First-principles data

rVV10 gives MoW₂NbS₈ in P3m1 a heat of formation of -0.97 eV per atom. r²SCAN predicts that Ag₅HfMg₄ in P4/mmm has a mean atomic volume of 18.2 Å3/atom. r²SCAN predicts that Ba₃Ge₂Si₂ in Immm (P = 4.5 GPa) has a mean atomic volume of 26.8 Å3/atom. RPA@r2SCAN gives InLaS₂ in R3̄m a heat of formation of -1.64 eV per atom.